Calculated properties

According to PBEsol, monoclinic NaSnF2Br (P21/m) has a shortest interatomic distance of 2.102 Å.
At the BEEF-vdW level, monoclinic SrAsH(1 1 0) surface (P21/m) (film thickness 6.3 Å) (remark: doubtful: it includes the strain energy of another functional's geometry) shows a surface energy of 0.36 J/m².
At the r²SCAN level, the Al_{Ga}⁰ defect in hexagonal ordered Zr3Ga0.5Al0.5 (P-6m2) (cell size N_atoms = 48) shows an avg. 1NN radial relaxation around the defect (+ outward, − inward) of 0.004 Å and a largest atomic shift in the host crystal of 0.004 Å.
According to HSE06, the (100) surface of Ba2CdB2O6 (C2/m) (8.5 Å film) has a mean NN distance of 1.706 Å, a slab thickness between the outermost nuclei of 8.004 Å and a shortest interatomic distance of 1.340 Å.
At the PBEsol level, the V_{Pt}⁰ defect (site 1 of 4) in tetragonal intermetallic Pt9CuZn2 (P4/mmm) (cell size N_atoms = 48) shows a density of states within about 0.4 eV of the Fermi energy of 0.777 states/eV per atom.
At the r²SCAN level, orthorhombic Ta3Ir2PdGaAl2 (Amm2) shows a cell parameter a of 2.910 Å, a unit cell dimension b of 12.92 Å, a lattice parameter c of 7.479 Å, a density of 13.67 g/cm³, a mean NN distance of 2.663 Å and a mean Al–neighbor distance (12 nearest neighbors) of 2.826 Å.
At the MACE-MPA-0+D3(BJ) (machine-learned potential) level, Ca4Bi4O8I3Br (Cm) shows a Hill shear modulus of 21.10 GPa, an isotropic Young's modulus in the Voigt–Reuss–Hill (VRH) scheme of 56.06 GPa, a maximum phonon frequency at Γ (simulation cell) of 552.3 cm⁻¹, an E_mix (ref. CaBiO2I and CaBiO2Br, both Cmcm) of 3.985 meV atom⁻¹, a Poisson's ratio (Voigt–Reuss–Hill average) of 0.329 and a polycrystalline longitudinal sound velocity of 3.629 km/s.
At the PBEsol level, a neutral Ni-on-Mn antisite in MnNi6Zn (P4/mmm) (32-atom cell, from the pure elements) shows an E_f of 0.47 eV.